Calculated properties

* SnTiSr2O6 (space group P4/mmm): GGA-PBE enthalpy of formation -2.66 eV atom⁻¹
* Zn3Cs2N2S (space group P6/mmm): GGA-PBE enthalpy of formation -0.14 eV atom⁻¹
* PbSb2Te4 (space group R-3m): SCAN (remark: doubtful: it includes the strain energy of another functional's geometry) enthalpy of formation -0.18 eV atom⁻¹
* Ir2Mn5Mo (space group Amm2): GGA-PBE (remark: doubtful: it includes the strain energy of another functional's geometry) enthalpy of formation -0.10 eV atom⁻¹
* Fe2Pd (space group Fmmm): PET-OMat-S (machine-learned potential) enthalpy of formation 0.01 eV atom⁻¹
* In2YN3 (space group P-3m1): r²SCAN enthalpy of formation -0.61 eV atom⁻¹
* corundum-type Ga2O3: r²SCAN (remark: doubtful: it includes the strain energy of another functional's geometry) enthalpy of formation -2.10 eV atom⁻¹ [experimental value: Ga2O3 (C2/m): formation enthalpy -259.9 kcal/mol (298 K)]
* HfSSe (space group C2/m): PET-MAD-S 1.6+D3(BJ) (machine-learned potential) enthalpy of formation -1.72 eV atom⁻¹